Simulation summary

crystal  symmetry  theory  result
MgMn3Fe3P4  P-6m2  DFT-r2SCAN  electric field gradient Vzz at Mg 0.01 ×10²¹ V/m²; electric field gradient Vzz at Mn -4.53 ×10²¹ V/m²; (Vxx − Vyy)/Vzz at the Mn site 0.07; size of the Mn NMR quadrupolar coupling CQ 36.1 MHz; position of the highest-frequency peak in the manganese NQR spectrum 10.8 MHz; electric field gradient Vzz at Fe 4.45 ×10²¹ V/m²
V2CrNi  P4/mmm  DFT-r2SCAN  electric field gradient Vzz at V 1.09 ×10²¹ V/m²; (Vxx − Vyy)/Vzz at the V site 0.00; size of the V NMR quadrupolar coupling CQ 1.36 MHz; position of the highest-frequency peak in the vanadium NQR spectrum 0.292 MHz; electric field gradient Vzz at Cr 1.47 ×10²¹ V/m²; (Vxx − Vyy)/Vzz at the Cr site 0.00
MgAu2In  P2/m  DFT-r2SCAN  electric field gradient Vzz at Mg 0.44 ×10²¹ V/m²; (Vxx − Vyy)/Vzz at the Mg site 0.01; size of the Mg NMR quadrupolar coupling CQ 2.14 MHz; position of the highest-frequency peak in the magnesium NQR spectrum 0.641 MHz; electric field gradient Vzz at In -6.45 ×10²¹ V/m²; (Vxx − Vyy)/Vzz at the In site 0.03
C16H10CrO6S  P21/m  r²SCAN+rVV10  electric field gradient Vzz at Cr 1.28 ×10²¹ V/m²; (Vxx − Vyy)/Vzz at the Cr site 0.94; size of the Cr NMR quadrupolar coupling CQ 4.66 MHz; position of the highest-frequency peak in the chromium NQR spectrum 2.65 MHz; electric field gradient Vzz at S 17.6 ×10²¹ V/m²; (Vxx − Vyy)/Vzz at the S site 0.80
SbTeSe  C2/m  r²SCAN+rVV10  electric field gradient Vzz at Sb -15.6 ×10²¹ V/m²; (Vxx − Vyy)/Vzz at the Sb site 0.16; size of the Sb NMR quadrupolar coupling CQ 204 MHz; position of the highest-frequency peak in the antimony NQR spectrum 61.0 MHz; electric field gradient Vzz at Te 53.6 ×10²¹ V/m²; (Vxx − Vyy)/Vzz at the Te site 0.05
ScTaN2  P63/mmc  DFT-r2SCAN  electric field gradient Vzz at Sc -0.18 ×10²¹ V/m²; (Vxx − Vyy)/Vzz at the Sc site 0.00; size of the Sc NMR quadrupolar coupling CQ 0.951 MHz; position of the highest-frequency peak in the scandium NQR spectrum 0.204 MHz; electric field gradient Vzz at Ta 3.84 ×10²¹ V/m²; (Vxx − Vyy)/Vzz at the Ta site 0.00
Ba13Sn8Si6P22  I-42m  r²SCAN+rVV10  electric field gradient Vzz at Sn -17.1 ×10²¹ V/m²; (Vxx − Vyy)/Vzz at the Sn site 0.30
Y5Sn2Ge2  Cmce  DFT-r2SCAN  electric field gradient Vzz at Sn 13.7 ×10²¹ V/m²; (Vxx − Vyy)/Vzz at the Sn site 0.42; electric field gradient Vzz at Ge 6.76 ×10²¹ V/m²; (Vxx − Vyy)/Vzz at the Ge site 0.15; size of the Ge NMR quadrupolar coupling CQ 32.0 MHz; position of the highest-frequency peak in the germanium NQR spectrum 5.33 MHz